DFT results

amorphous In-Ga-Zn oxide (In:Ga:Zn = 1:3:2), Zn atom (bonded to 4 O; 3.73 Å from the defect) at an O vacancy with one H 3.9 Å away (charge -1; as H on metal; the missing O was bonded to 2 Ga and 1 Zn; the metals nearest to the vacant site are Zn at 1.2 Å, Ga at 1.8 Å, Ga at 2.2 Å, Zn at 3.1 Å and Zn at 3.6 Å)
functional: HSE06 on r²SCAN geometries
remark: such values missed their lab check; a learned potential made the glass; metals trap two of the electrons, and in HSE06 such forms are almost never as stable as charge +1; includes a lasting rearrangement of the glass; the sign means little, as η is near 1
quadrupole coupling C_Q of ⁶⁷Zn: -23.5 MHz

amorphous In-Zn oxide (In:Zn = 1:5), Zn atom (bonded to 5 O; 3.70 Å from the defect) at interstitial H (charge +1; as a hydroxyl; nearest metals Zn at 2.2 Å, Zn at 2.3 Å, Zn at 2.5 Å, Zn at 2.8 Å and Zn at 2.9 Å)
functional: HSE06 on r²SCAN geometries
remark: such values missed their lab check; a learned potential made the glass
quadrupole coupling C_Q of ⁶⁷Zn: 24.3 MHz

a-InZnO (In:Zn = 1:3), Zn atom (bonded to 4 O; 2.58 Å from the defect) at interstitial H (charge +1; as a hydroxyl; nearest metals Zn at 2.4 Å, Zn at 2.4 Å, Zn at 2.6 Å, Zn at 2.6 Å and In at 2.6 Å)
functional: LAK on r²SCAN geometries
remark: such values missed their lab check; a learned potential made the glass
quadrupole coupling C_Q of ⁶⁷Zn: 24.0 MHz

a-GaZnO (Ga:Zn = 1:5), Zn atom (bonded to 4 O; 3.43 Å from the defect) at an O vacancy (charge 0; the missing O was bonded to 1 Ga and 2 Zn; nearest metals Zn at 1.6 Å, Zn at 1.6 Å, Ga at 1.6 Å, Zn at 3.2 Å and Zn at 3.4 Å)
functional: r2SCAN
remark: such values missed their lab check; a learned potential made the glass
quadrupole coupling C_Q of ⁶⁷Zn: 21.8 MHz
field-gradient asymmetry η: 0.49

amorphous In-Ga-Zn oxide (In:Ga:Zn = 2:1:3), Zn atom (bonded to 4 O; 3.57 Å from the defect) at an O vacancy (charge +2; the missing O was bonded to 2 In and 2 Zn; nearest metals Zn at 2.1 Å, In at 2.3 Å, In at 2.3 Å, Zn at 2.4 Å and Zn at 3.5 Å)
functional: LAK on r²SCAN geometries
remark: such values missed their lab check; a learned potential made the glass
quadrupole coupling C_Q of ⁶⁷Zn: 11.0 MHz

a-GaZnO (Ga:Zn = 1:1), Zn atom (bonded to 4 O at 1.90 to 2.04 Å) (the higher in coupling of 2 such), non-defective cell, melt-quench realization 8
functional: r2SCAN
remark: such values missed their lab check; a learned potential made the glass; the sign means little, as η is near 1
quadrupole coupling C_Q of ⁶⁷Zn: 20.9 MHz
field-gradient asymmetry η: 0.96

a-InZnO (In:Zn = 1:2), Zn atom (bonded to 4 O; 2.90 Å from the defect) at interstitial H (charge -1; as a hydroxyl; nearest metals Zn at 2.2 Å, In at 2.5 Å, Zn at 2.5 Å, Zn at 2.6 Å and Zn at 2.7 Å)
functional: r2SCAN
remark: such values missed their lab check; a learned potential made the glass; it may ionize in a larger cell; metals trap two of the electrons, and in HSE06 such forms are almost never as stable as charge +1; includes a lasting rearrangement of the glass
quadrupole coupling C_Q of ⁶⁷Zn: -13.5 MHz
field-gradient asymmetry η: 0.70

amorphous InGaZnO_x (In/Ga/Zn molar ratio 1/1/2), Zn atom (bonded to 4 O; 3.64 Å from the defect) at an O vacancy (charge +2; the missing O was bonded to 4 In; nearest metals In at 2.3 Å, In at 2.4 Å, In at 2.4 Å, Zn at 2.8 Å and In at 3.3 Å)
functional: HSE06 on r²SCAN geometries
remark: such values missed their lab check; a learned potential made the glass; includes a lasting rearrangement of the glass
quadrupole coupling C_Q of ⁶⁷Zn: 26.1 MHz

amorphous InGaZnO_x (In/Ga/Zn molar ratio 3/1/1), Zn atom (bonded to 4 O at 1.97 to 2.05 Å), non-defective cell, melt-quench realization 5
functional: HSE06 on r²SCAN geometries
remark: such values missed their lab check; a learned potential made the glass
quadrupole coupling C_Q of ⁶⁷Zn: 15.6 MHz

a-GaZnO (Ga:Zn = 2:1), Zn atom (bonded to 4 O; 3.63 Å from the defect) at an O vacancy (charge 0; the missing O was bonded to 3 Ga; nearest metals Ga at 1.6 Å, Ga at 1.7 Å, Zn at 3.4 Å, Zn at 3.4 Å and Ga at 3.5 Å)
functional: LAK on r²SCAN geometries
remark: such values missed their lab check; a learned potential made the glass; includes a lasting rearrangement of the glass
quadrupole coupling C_Q of ⁶⁷Zn: 19.4 MHz

amorphous In-Ga-Zn oxide (In:Ga:Zn = 1:2:1), Zn atom (bonded to 5 O; to 4 O without the defect; 3.82 Å from the defect) at an O vacancy holding two H (charge 0; as two H on metals; the missing O was bonded to 2 In, 1 Ga and 1 Zn; nearest metals Zn at 2.1 Å, In at 2.2 Å, Ga at 2.3 Å, In at 2.4 Å and In at 3.3 Å)
functional: HSE06 on r²SCAN geometries
remark: such values missed their lab check; a learned potential made the glass
quadrupole coupling C_Q of ⁶⁷Zn: -24.5 MHz

amorphous InGaZnO_x (In/Ga/Zn molar ratio 4/1/1), Zn atom (bonded to 4 O at 1.91 to 2.06 Å), non-defective cell, melt-quench realization 6
functional: r2SCAN
remark: such values missed their lab check; a learned potential made the glass
quadrupole coupling C_Q of ⁶⁷Zn: -18.7 MHz
field-gradient asymmetry η: 0.73

a-InZnO (In:Zn = 1:1), Zn atom (neighbours O at 1.98, 1.99 and 2.08 Å; H at 1.62 Å; nearest metal Zn at 2.73 Å; 1.62 Å from the defect) at an O vacancy holding two H (charge 0; as two H on metals; the missing O was bonded to 2 In and 2 Zn; nearest metals Zn at 2.0 Å, In at 2.1 Å, Zn at 2.5 Å, In at 2.7 Å and In at 3.4 Å)
functional: LAK on r²SCAN geometries
remark: such values missed their lab check; a learned potential made the glass; the structure isn't a minimum in HSE06
quadrupole coupling C_Q of ⁶⁷Zn: -19.0 MHz
field-gradient asymmetry η: 0.67

a-GaZnO (Ga:Zn = 1:2), Zn atom (bonded to 4 O; 3.67 Å from the defect) at an O vacancy holding one H (charge -1; as H on metal; the missing O was bonded to 3 Ga; nearest metals Ga at 1.5 Å, Ga at 1.9 Å, Ga at 2.0 Å, Zn at 2.5 Å and Zn at 3.4 Å)
functional: LAK on r²SCAN geometries
remark: such values missed their lab check; a learned potential made the glass; it may ionize in a larger cell; metals trap two of the electrons, and in HSE06 such forms are almost never as stable as charge +1
quadrupole coupling C_Q of ⁶⁷Zn: 19.0 MHz

a-InZnO (In:Zn = 2:1), Zn atom (bonded to 4 O; 3.29 Å from the defect) at interstitial H (charge +1; as a hydroxyl; nearest metals In at 2.6 Å, In at 2.7 Å, In at 3.0 Å, In at 3.1 Å and In at 3.1 Å)
functional: HSE06 on r²SCAN geometries
remark: such values missed their lab check; a learned potential made the glass; includes a lasting rearrangement of the glass
quadrupole coupling C_Q of ⁶⁷Zn: -34.2 MHz

amorphous InGaZnO_x (In/Ga/Zn molar ratio 2/1/2), Zn atom (bonded to 4 O; 3.40 Å from the defect) at an O vacancy holding one H (charge +1; as H on metal; the missing O was bonded to 2 In and 1 Ga; nearest metals In at 2.0 Å, Ga at 2.0 Å, In at 2.1 Å, Ga at 3.2 Å and Zn at 3.6 Å)
functional: HSE06 on r²SCAN geometries
remark: such values missed their lab check; a learned potential made the glass; includes a lasting rearrangement of the glass
quadrupole coupling C_Q of ⁶⁷Zn: -21.0 MHz

amorphous InGaZnO_x (In/Ga/Zn molar ratio 1/4/1), Zn atom (bonded to 4 O; 3.82 Å from the defect) at an O vacancy holding one H (charge +1; as H on metal; the missing O was bonded to 3 Ga and 1 Zn; nearest metals Ga at 1.8 Å, Ga at 2.0 Å, Ga at 2.4 Å, Zn at 2.6 Å and Ga at 3.6 Å)
functional: HSE06 on r²SCAN geometries
remark: such values missed their lab check; a learned potential made the glass
quadrupole coupling C_Q of ⁶⁷Zn: -31.1 MHz

amorphous InGaZnO_x (In/Ga/Zn molar ratio 1/1/4), Zn atom (bonded to 4 O at 1.95 to 2.07 Å), non-defective cell, melt-quench realization 6
functional: r2SCAN
remark: such values missed their lab check; a learned potential made the glass; the sign means little, as η is near 1
quadrupole coupling C_Q of ⁶⁷Zn: 12.6 MHz
field-gradient asymmetry η: 0.94

amorphous InGaZnO4 of low density (5.53 g/cm³), Zn atom (bonded to 4 O; 3.77 Å from the defect) at interstitial H (charge +1; as a hydroxyl; nearest metals Ga at 2.3 Å, Zn at 2.4 Å, Zn at 2.5 Å, Zn at 2.5 Å and Ga at 2.9 Å)
functional: LAK on r²SCAN geometries
remark: such values missed their lab check; a learned potential made the glass; the sign means little, as η is near 1
quadrupole coupling C_Q of ⁶⁷Zn: -28.8 MHz

amorphous InGaZnO_x (In/Ga/Zn molar ratio 1/3/6), Zn atom (bonded to 4 O; to 5 O without the defect; 3.15 Å from the defect) at an O vacancy (charge +2; the missing O was bonded to 2 Ga and 1 Zn; nearest metals Ga at 1.8 Å, Zn at 1.9 Å, Ga at 2.7 Å, In at 3.1 Å and Zn at 3.1 Å)
functional: r2SCAN
remark: such values missed their lab check; a learned potential made the glass
quadrupole coupling C_Q of ⁶⁷Zn: -15.3 MHz
field-gradient asymmetry η: 0.79

amorphous InGaZnO_x (In/Ga/Zn molar ratio 3/2/1), Zn atom (bonded to 5 O; 2.64 Å from the defect) at an O vacancy holding one H (charge -1; as H on metal; the missing O was bonded to 1 In, 2 Ga and 1 Zn; nearest metals Ga at 1.8 Å, In at 1.9 Å, Ga at 2.3 Å, Zn at 2.3 Å and Ga at 3.5 Å)
functional: r2SCAN
remark: such values missed their lab check; a learned potential made the glass; metals trap two of the electrons, and in HSE06 such forms are almost never as stable as charge +1
quadrupole coupling C_Q of ⁶⁷Zn: 13.3 MHz
field-gradient asymmetry η: 0.43

amorphous InGaZnO_x (In/Ga/Zn molar ratio 5/1/3), Zn atom (bonded to 4 O; 3.49 Å from the defect) at an O vacancy with one H 2.5 Å away (charge -1; as H on metal; the missing O was bonded to 2 In, 1 Ga and 1 Zn; the metals nearest to the vacant site are In at 1.8 Å, In at 1.9 Å, In at 2.7 Å, In at 3.3 Å and Ga at 3.6 Å)
functional: r2SCAN
remark: such values missed their lab check; a learned potential made the glass; it may ionize in a larger cell; metals trap two of the electrons, and in HSE06 such forms are almost never as stable as charge +1
quadrupole coupling C_Q of ⁶⁷Zn: 16.1 MHz
field-gradient asymmetry η: 0.89

amorphous InGaZnO_x (In/Ga/Zn molar ratio 5/1/6), Zn atom (with a share of the trapped electrons; neighbours O at 2.00, 2.24 and 2.26 Å; H at 1.67 Å; nearest metal Zn at 2.46 Å; 1.67 Å from the defect) at an O vacancy with one H 2.7 Å away (charge -1; as H on metal; the missing O was bonded to 1 In and 3 Zn; the metals nearest to the vacant site are Zn at 1.6 Å, Zn at 1.8 Å, In at 2.0 Å, Zn at 2.2 Å and Zn at 3.1 Å)
functional: LAK on r²SCAN geometries
remark: such values missed their lab check; a learned potential made the glass; it may ionize in a larger cell; metals trap two of the electrons, and in HSE06 such forms are almost never as stable as charge +1
quadrupole coupling C_Q of ⁶⁷Zn: 10.9 MHz
field-gradient asymmetry η: 0.56

amorphous InGaZnO_x (In/Ga/Zn molar ratio 2/3/1), Zn atom (bonded to 5 O at 1.94 to 2.42 Å), non-defective cell, melt-quench realization 3
functional: HSE06 on r²SCAN geometries
remark: such values missed their lab check; a learned potential made the glass
quadrupole coupling C_Q of ⁶⁷Zn: 20.4 MHz